Computed values

Formula & Symmetry & Case & Theory & Remark & Result & lab value \\
\hline
trigonal CdHgSTe & No. 156 & neutral cadmium-on-tellurium antisite defect (Cd_{Te}), under +0.8% of biaxial strain in the (0001) plane (on the ordered crystal's own axes), 36-atom cell & PBEsol & - & mean outward shift of the defect site's first shell of neighbours 0.070 Å; largest shift of a host atom 0.191 Å & - \\
Nb & - & - & r2SCAN+SOC & - & density of states within about 0.4 eV of the Fermi level 1.351 states/eV per atom & - \\
cubic Co & No. 227 & (111)-oriented surface, 13.2 Å film & PBEsol & - & density of states within about 0.2 eV of the Fermi level 1.156 states/eV per atom; spin polarisation near the Fermi level -66.69 %; largest spin moment on one atom 1.842 μB & - \\
Zr₂V₂S₃Se₅ & - & 2D sheet & r2SCAN & doubtful: it includes the strain energy of another functional's geometry & formation energy -1.21 eV per atom & - \\
tetragonal Hf₃ZrO₈ & No. 111 & neutral hafnium vacancy (V_{Hf}) (site 1 of 2), 24-atom cell & PBE & - & net spin moment of the cell 4 μB; largest spin moment on one atom 0.804 μB & - \\
WC-type MoN & No. 187 & (112̄0)-oriented surface, 7.1 Å film & LDA & - & work function 4.46 eV & MoN (phase not stated): work function 5.33 eV (capacitor top electrode material) \\
monoclinic InScN₂ & No. 8 & germanium-for-nitrogen substitution (Ge_{N}) (site 2 of 6), 1 in 18 & LDA & doubtful: it includes the strain energy of another functional's geometry & substitution energy 4.10 eV & - \\
monoclinic TiSi₂O₆ & No. 5 & phosphorus-for-oxygen substitution (P_{O}) (site 3 of 3), 1 in 24 & LDA & doubtful: it includes the strain energy of another functional's geometry & substitution energy 6.48 eV & - \\
hexagonal Ti₂AlN & No. 194 & (112̄0)-oriented surface, 4.5 Å film & PET-OMat-S (machine-learned potential) & - & surface energy 2.16 J/m² & - \\
Lu2GeSiO7 & Cm & - & PBE & doubtful & hole mass (harmonic mean over directions) 3.211 m_e & - \\
trigonal WMoS₃Se & No. 156 & neutral tungsten-on-molybdenum antisite defect (W_{Mo}), 24-atom cell, from the pure elements & LDA & doubtful: it includes the strain energy of another functional's geometry & formation energy 0.16 eV & - \\
chalcopyrite CuGaTe2 & I-42d & - & r2SCANh & - & theoretical widest gap near the Fermi level 1.095 eV; theoretical gap between filled and empty levels 1.095 eV & band gap 1.23 eV (chalcopyrite) \\